Computed values

substitutional Co on an Mo site at the coincidence interface between tetragonal MoSi$_2$(110) and Si-terminated cubic 3C-SiC(111), substitution at the most open Mo site, coverage one solute per 0.71 nm², 4 and 9 surface cells matched, relative rotation 0.1°, SiC strained -2% and -2.3% by r2SCAN meta-GGA (remark: not checked against measurements; an idealized interface, with no sites tried inside the SiC) => segregation energy relative to a substitutional site in bulk MoSi$_2$ (negative = favorable segregation) -1.40 eV
C_Si substitution at the coincidence-site-lattice interface between tetragonal MoSi$_2$(110) and bcc Ta(110), 1 solute per 1.06 nm², 3:7 surface unit cell match, twist angle 24.7°, Ta strain 1.4% and -3.1% by RPBE (remark: not checked against measurements; an idealized interface, with no sites tried inside the Ta; the solute relaxes over 1 Å off that site) => segregation energy at the most stable site, relative to a substitutional site in bulk MoSi$_2$ (negative = favorable segregation) -1.81 eV
P substituting for Mo at the coincidence interface of tetragonal MoSi2(110) with TiN(001), one solute atom per 1.06 nm², matched at 6:12 surface cells, rotated by 1.7°, TiN strained by 2.7% and -3.8% by GGA-PBEsol (remark: not checked against measurements; an idealized interface, with no sites tried inside the TiN; the solute relaxes over 1 Å off that site) => segregation energy at the most stable site, relative to a substitutional site in bulk MoSi$_2$ (negative = favorable segregation) -3.64 eV
P on the Mo site at the tetragonal MoSi$_2$(110)/Ti(0001) coincidence interface, on the most compressed Mo site, 1 solute/0.71 nm², 4:9 surface cells, twisted by 0.1°, Ti strained by 2.8% and 2.5% in plane by r2SCAN meta-GGA (remark: not checked against measurements; an idealized interface, with no sites tried inside the Ti) => segregation energy relative to a substitutional site in bulk MoSi$_2$ (negative = favorable segregation) -1.17 eV
Ru replacing Si at the (103)[010] STGB in C11b MoSi$_2$, solute coverage of one atom per 0.99 nm² by RPBE (remark: not checked against measurements; the solute relaxes over 1 Å off that site) => segregation energy at the most stable site, relative to a substitutional site in bulk MoSi$_2$ (negative = favorable segregation) -2.06 eV